DFT results

MACE-MPA-0 (machine-learned potential) run on Ba2ZnAsSb (space group P21/m) finished: modulus of rigidity (Hill average) = 14.21 GPa, Young's modulus (Voigt–Reuss–Hill average) = 36.37 GPa, polycrystalline Poisson's ratio ν (Hill average) = 0.280
PET-OMat-S (machine-learned potential) run on Sn3GeRuP4 (space group P1) finished: modulus of rigidity (Hill average) = 49.43 GPa, Young's modulus (Voigt–Reuss–Hill average) = 123.3 GPa, largest normal-mode wavenumber at the simulation cell's Brillouin-zone center = 356.4 cm^-1, mixing energy relative to Ge4RuP4 and Sn4RuP4 in the P1 structure = 24.51 meV per atom, polycrystalline Poisson's ratio ν (Hill average) = 0.247, isotropic aggregate V_P = 5.122 km s⁻¹